Simulation summary

At the r²SCAN level, an O atom (bonded to 3 In; 3.03 Å from the defect) at an O vacancy holding one H (charge +1; as H on metal; the missing O was bonded to 3 In and 1 Ga; nearest metals In at 2.0 Å, Ga at 2.0 Å, In at 2.7 Å, In at 3.3 Å and Ga at 3.6 Å) in a-InGaZnO (In:Ga:Zn = 2:1:1) (remark: such values missed their lab check; a learned potential made the glass) shows an oxygen-17 quadrupolar coupling C_Q of 5.27 MHz and an asymmetry ηQ of the quadrupole coupling tensor of 0.72.